1. monoclinic ZrHfNiCo3Si4 in P2, No. 3: DFT (PBEsol) mean distance from Co to its 4 nearest neighbours 2.223 Å, mean distance from Ni to its 4 nearest neighbours 2.236 Å